Calculations on tetragonal BAlSb2 (space group P-4m2, tetragonal) with revPBE+D3(BJ) yield a VRH shear modulus G of 46.12 GPa, a modulus of elasticity (Hill average) of 114.6 GPa, an elastic tensor component C11 of 143.6 GPa, an elastic tensor component C12 of 22.21 GPa, an elastic tensor component C13 of 50.19 GPa and an elastic tensor component C33 of 137.9 GPa.